Simulation summary

formula	symmetry	case	functional	result
TaMoCo2	No. 65	-	vdW-DF2	DOS within ~0.2 eV of E_F 1.084 states/eV per atom; average electron speed at the Fermi level 3.605 10⁵ m/s; direction-averaged Drude plasma frequency 5.836 eV; direction-averaged ρλ 6.420 10⁻¹⁶ Ω m²
NbS	No. 187	-	HSE12	DOS within ~0.2 eV of E_F 0.444 states/eV per atom; average electron speed at the Fermi level 8.207 10⁵ m/s
MgRuIrGe	No. 216	-	r2SCAN+SOC	DOS within ~0.2 eV of E_F 0.350 states/eV per atom; average electron speed at the Fermi level 6.896 10⁵ m/s
ZrNi4In	F-43m	-	HSE06	DOS within ~0.2 eV of E_F 0.561 states/eV per atom
PdAuIn4	P4/mmm	-	HSE06	DOS within ~0.2 eV of E_F 0.296 states/eV per atom; Voigt–Reuss–Hill shear modulus 33.28 GPa; VRH Young's modulus 87.40 GPa; elastic stiffness coefficient c11 124.2 GPa; elastic stiffness coefficient c12 53.13 GPa; elastic stiffness coefficient c13 58.64 GPa
ZrAgPdAu	No. 47	lattice parameters set to ZrRhPdAu values	LDA	DOS within ~0.2 eV of E_F 1.392 states/eV per atom; average electron speed at the Fermi level 2.242 10⁵ m/s
Ba2Zn4Al2SiGe	No. 38	[001] axis strained uniaxially by -0.75%	r2SCAN+SOC	DOS within ~0.2 eV of E_F 0.358 states/eV per atom; strain energy 0.205 meV per atom; uniaxial stress (tension positive) -0.504 GPa
MnRuAl	No. 129	-	LDA	DOS within ~0.2 eV of E_F 1.050 states/eV per atom
VMo3Ru4	No. 187	-	WC	DOS within ~0.2 eV of E_F 1.111 states/eV per atom; spin polarisation near the Fermi level -2.35 %; maximum atom-resolved spin moment 0.531 μ_B
LaO2	I4/mmm	-	LDA	DOS within ~0.2 eV of E_F 0.372 states/eV per atom; average electron speed at the Fermi level 5.656 10⁵ m/s
Pt	No. 225	+3% axial strain along [001] at fixed cross-section	LDA	DOS within ~0.2 eV of E_F 1.803 states/eV per atom; average electron speed at the Fermi level 4.257 10⁵ m/s; strain energy 14.99 meV per atom; uniaxial stress (tension positive) 10.40 GPa
Ge2S3	No. 166	-	LDA	DOS within ~0.2 eV of E_F 0.329 states/eV per atom
Co2NiMgN	No. 123	-	WC	DOS within ~0.2 eV of E_F 0.916 states/eV per atom; spin polarisation near the Fermi level -34.67 %; maximum atom-resolved spin moment 0.944 μ_B
La3Ga2	No. 139	-	AM05	DOS within ~0.2 eV of E_F 1.073 states/eV per atom
AgNiGaAl	P4mm	-	MS0	DOS within ~0.2 eV of E_F 0.251 states/eV per atom; average electron speed at the Fermi level 8.847 10⁵ m/s
WRuIr2	P4/mmm	-	LDA	DOS within ~0.2 eV of E_F 0.506 states/eV per atom; average electron speed at the Fermi level 5.500 10⁵ m/s